DFT results

With r2SCAN+rVV10, we obtain for RhVTe4 (Cm) a C46 of -14.1 GPa.
With r2SCAN, we obtain for tetragonal Sc₂Ru₅B₂Sb (#127) an interband contribution to ε2 at 0.5 eV of 86, an interband contribution to ε2 at 0.75 eV of 33, an interband contribution to ε2 at 1 eV of 22, an interband contribution to ε2 at 1.25 eV of 17, an interband contribution to ε2 at 1.5 eV of 14 and an interband contribution to ε2 at 2 eV of 13.